Within r2SCAN, an O atom (bonded to 2 In and 2 Zn; 2.57 Å from the defect) at interstitial H (charge -1; as a hydroxyl; nearest metals Ga at 2.4 Å, Zn at 2.5 Å, Ga at 2.6 Å, Zn at 2.6 Å and Zn at 3.0 Å) in low-density amorphous InGaZnO4 (5.24 g/cm³) (remark: such values missed their lab check; a learned potential made the glass; metals trap two of the electrons, and in HSE06 such forms are almost never as stable as charge +1; includes a lasting rearrangement of the glass) is found to have a ¹⁷O NMR quadrupolar coupling parameter C_Q of -2.86 MHz and an asymmetry parameter η of the electric field gradient tensor of 0.87.